Calculated properties

At the PBEsol + Boltzmann transport with a constant mean free path level, Hf5GaSn3 (space group P63/mcm) (r2SCAN structure) (remark: the same calculation in r2SCAN missed its lab check; so anisotropic that a polycrystal's value can lie far from the mean) shows an ordinary Hall coefficient R_0 at 295 K in a weak field parallel to a (negative for electron-like carriers) of -0.284 ×10⁻¹⁰ m³/C, a normal Hall coefficient at 295 K in a weak magnetic field parallel to c (negative for n-type conduction) of -2.85 ×10⁻¹⁰ m³/C and a direction-averaged ordinary low-field Hall coefficient R_H at 295 K (negative for electrons) of -1.14 ×10⁻¹⁰ m³/C.
According to transition-state theory on r²SCAN+rVV10 (no better than guessing on published processes), the initial uptake of tricarbonyl(trimethylenemethane)ruthenium after the inhibitor aniline (100 Pa; a layer with a one-molecule gap in each cell wherever it stays) on bare Ru(0001) versus α-cristobalite SiO2(101) with 4.9 Si-H per nm² (precursor at 10 Pa) (remark: this method missed its lab check on sticking probabilities; first steps on ideal surfaces, not a film's selectivity; this approach missed its lab check on selectivity; uptake on H-terminated cristobalite may be too high; uptake on Ru(0001) may be too high) has a log10 of the uptake rate on Ru(0001) over that on H-terminated cristobalite (150 °C) of 21.7, a log10 of the uptake rate on Ru(0001) over that on H-terminated cristobalite (250 °C) of 18.1 and a log10 of the uptake rate on Ru(0001) over that on H-terminated cristobalite (350 °C) of 15.7.
According to DFT-r2SCAN, the Mg_Si defect in beta-silicon nitride (defect charge -2, Cs point symmetry) has an average distance between the defect Mg atom and 4 neighboring N atoms of 1.940 angstrom and a net μ_spin of 0 Bohr magnetons.
At the ωB97M-V//ωB97X-D3(BJ) level, the gas-phase dissociation CF3I⁻ → CF2I⁻ + F (remark: not checked against measurements) shows a D(0 K) of 3.81 eV.
According to DFT-r2SCAN, a Ga atom (bonded to 5 O; 3.39 Å from the defect) at interstitial H (charge -1; as H on metal; nearest metals Ga at 1.7 Å, In at 2.0 Å, In at 2.4 Å, In at 3.2 Å and Ga at 3.4 Å) in amorphous InGaZnO4 of low density (4.75 g/cm³) (remark: such values missed their lab check; a learned potential made the glass; usually not the lowest form at this charge) has a nuclear quadrupole coupling constant C_Q of ⁷¹Ga of 13.2 MHz and an asymmetry parameter η of the electric field gradient tensor of 0.83.
According to DFT-PBEsol, the Pt_i defect in alpha-quartz silica (space group P3_221) (in the lowest-energy configuration along its migration path) (remark: a rival form or path lies close; not checked against measurements) has a relaxation volume of the defect with charge 0 of 21.0 Å3.
According to DLPNO-CCSD(T)/CBS//B3LYP-D4 plus ωB97M-V/SMD solvation, the step [Ga(OH)3(NH2)]⁻ + H2O → [Ga(OH)4]⁻ + NH3 in aqueous medium (non-ionized species at 1 mol·L⁻¹ in pure water, solvent not modeled explicitly) (remark: checked against only a few measurements) has a reaction Gibbs energy Δ_rG at 25 °C of -48.1 kJ mol⁻¹.
At the optB88-vdW//rev-vdW-DF2 level, the reaction CH3C(O)CHC(CH2)O* + O* → CH2C(O)CHC(CH2)O* + OH* on Ru(10-11) (remark: the same calculation in rev-vdW-DF2 missed its lab check) shows an energy barrier measured from the isolated adsorbed reactants of 1.15 eV.
At the ωB97X-D3(BJ) level, gaseous ZnEt(NHMe) (name: ethyl(methylamido)zinc) shows a zero-point vibrational energy (ZPVE) of 3.219 eV.
According to r²SCAN+rVV10//rev-vdW-DF2, the reaction CH2C(CH2)OH* → CH2C(CH)OH* + H* on Ir(111) (remark: not checked against measurements) has a reaction energy at infinite separation of the adsorbed species of -0.11 eV.
According to r²SCAN+rVV10, InMe3 adsorbed on fluorinated monoclinic HfO2(001), with 7.6 bridging F per nm² (undissociated, 0.95 molecules/nm²) (remark: one of several forms of this termination; the surface is metastable, as it has a lower form) has a shortest bond length between an C atom of the adsorbate and an Hf atom of the surface of 2.46 angstrom, a shortest bond length between an In atom of the adsorbate and an O atom of the surface of 2.22 angstrom, a largest Δd(In-C) on adsorption of 0.213 angstrom and a largest Δd(C-H) on adsorption of 0.010 angstrom.
According to r²SCAN+rVV10, a Cl atom (bonded to Nb, and to 2 Rh of the surface; one of 2 alike) of intact adsorbed NbCl5 on clean Rh(111) (coverage 1.01 × 10¹⁴ cm⁻²) (remark: at best metastable, as a reacted form is lower) has a bond distance R(Cl–Nb) of 2.65 angstrom, a shortest Cl–Rh bond length to the surface of 2.46 angstrom, a longest adsorbate–surface Cl–Rh bond of 2.50 angstrom and a vertical distance above the highest heavy atom of the adsorbate-free surface of 2.1 angstrom.
At the ωB97X-D3(BJ) level, the protolytic elimination of HCl from CuCl + HI to form CuI in the gas phase shows an entropy change of the reaction at 298 K and 1 bar of -1.4 J/(mol K) and a zero-point energy correction to the reaction enthalpy of 2.8 kJ mol⁻¹.
According to r²SCAN ΔSCF on r²SCAN+rVV10 geometries, a C atom (in C2H6N; bonded to 3 H and N; one of 2 alike) of reacted Mo(NtBu)2(NMe2)2 (split into C10H24MoN3 (on Mo) and C2H6N (on Mo)) on clean Mo(110) (coverage 0.65 × 10¹⁴ cm⁻²) (remark: its lab check passed, but had no case like this; other products may be lower) has a C 1s BE (vs. E_F, one-point calibration to experiment) of 285.50 eV.
According to r²SCAN+rVV10//rev-vdW-DF2, Mo(NH2)I2 on β-Mo2N(001) with both Mo and N atoms in the terminating layer (remark: the same calculation in rev-vdW-DF2 missed its lab check; the program warned about an electronic state) has a formation energy referenced to solid Mo and gas-phase HI, NH3 and H2 of -4.99 eV.
According to rev-vdW-DF2, the splitting of an adsorbed C2H4 molecule into 2 CH2 adspecies on Cu(111) (remark: the saddle has no imaginary mode on a rigid slab) has a breaking C–C bond length in the transition state of 2.50 angstrom, a net charge on the adsorbate at the saddle point (Bader partitioning) of -0.74 e and a ZPE difference between transition state and initial state of -0.18 eV.
At the LAK on r²SCAN geometries level, a Zn atom (bonded to 5 O; 2.73 Å from the defect) at interstitial H (charge -1; as a hydroxyl; nearest metals Zn at 2.3 Å, Zn at 2.4 Å, Ga at 2.4 Å, Zn at 2.7 Å and Zn at 2.9 Å) in amorphous In-Ga-Zn oxide (In:Ga:Zn = 1:3:6) (remark: such values missed their lab check; a learned potential made the glass; metals trap two of the electrons, and in HSE06 such forms are almost never as stable as charge +1) shows a C_Q (e²qQ/h) of ⁶⁷Zn of 25.1 MHz.
According to r²SCAN+rVV10, layered hexagonal phase of AlN containing zinc at 8.33% and hafnium at 8.33% of the cation sites, constrained to stay flat (fully relaxed Al40Zn4Hf4N48 supercell, one special quasi-random structure) has an effective coordination number of nitrogen of 4.5 and a mean N bond length of 1.966 angstrom.
At the r²SCAN ΔSCF on r²SCAN+rVV10 geometries level, a surface Si atom (bonded to 3 Co and 3 Si, and to F of the adsorbate; level with the adsorbate-free surface's top heavy atom; one of 3 alike) beside reacted WF6 (split into F5W (on Co and Si) and F (on Si)) on clean CoSi2(111) with the surface stacking sequence Si/Co/Si (coverage 0.91 × 10¹⁴ cm⁻²) (remark: its lab check passed, but had no case like this; other products may be lower) shows a Si 2p3/2 BE (vs. E_F, one-point calibration to experiment) of 100.03 eV, a Si 2p3/2 core-level shift with respect to the substrate line of 0.64 eV, a Si 2p3/2 XPS shift due to initial-state effects, measured from the substrate's own peak of 0.49 eV and a final-state contribution to the Si 2p3/2 core-level shift relative to the substrate peak of 0.15 eV.
At the ωB97M-V//ωB97X-D3(BJ) level, gaseous In(OiPr) (name: isopropoxoindium) shows an indium 5p content of the orbital containing the added electron in the relaxed negative ion of 97 % and a root-mean-square (RMS) radius of the orbital occupied by the extra electron in the geometry-optimized anion of 3.0 angstrom.
According to r²SCAN+rVV10, TiO2 (α-PbO2 prototype, 8 f.u.) with 1 Al-for-Ti and 1 Sb-for-Ti substitutions (stress-free, lowest-energy arrangement identified) (remark: this method missed its lab check; these methods wrongly put other TiO2 phases below rutile; the α-PbO2-type cell's phonons weren't tested) has an energy with the rutile phase taken as zero of -5.2 meV per formula unit.
At the r²SCAN + a Boltzmann size-effect model level, cubic Laves phase Al2Ca ((110) surface orientation, in-plane transport direction orthogonal to [1-10], no grain boundaries, purely diffuse surface scattering) (remark: not checked against measurements; its bulk resistivity comes from a calculation that missed its lab check) shows a ρ(295 K) of a square wire, w = h = 5 nm of 39.8 micro-ohm cm, a ρ(295 K) of a square wire, w = h = 10 nm of 24.3 micro-ohm cm and a ρ(295 K) of a square wire, w = h = 20 nm of 16.6 micro-ohm cm.
According to DFT-PBEsol, a single Ag adatom on a WSe2 monolayer (unreacted adsorbed state) (remark: the same calculation in r2SCAN+rVV10 missed its lab check) has an adsorption energy relative to the isolated gas-phase atom (positive = exothermic) of 0.69 eV.
According to r²SCAN+rVV10, the etch reaction FeCl2(s) + H2(g) → FeHCl(g) + HCl(g) of solid FeCl2 (space group C2/m) has an energy change of the overall reaction per etched atom of 3.93 eV.